Y6C3Se2S (C2/m) | DFT-HSE06 | E_f: -1.42 eV atom⁻¹
NiCoPd2Ca2P4 (C222) | rVV10 (remark: doubtful: it includes the strain energy of another functional's geometry) | E_f: -0.72 eV atom⁻¹
Hf2Zr2As (P-3m1) | DFT-r2SCAN | E_f: -0.34 eV atom⁻¹
GaZn2PtBa (I4mm) | PET-OMat-S (machine-learned potential) | E_f: -0.48 eV atom⁻¹
Pb2Sn2SeTe3 (R3m) | rVV10 | E_f: -0.39 eV atom⁻¹
AlZnNi4Zr2 (P-3m1) | DFT-PBEsol | E_f: -0.54 eV atom⁻¹
Au3NaK2C6 (C2/m) | rSCAN (remark: doubtful: it includes the strain energy of another functional's geometry) | E_f: 0.16 eV atom⁻¹
MgAgAs-type PdErSb | DFT-r2SCAN | E_f: -1.32 eV atom⁻¹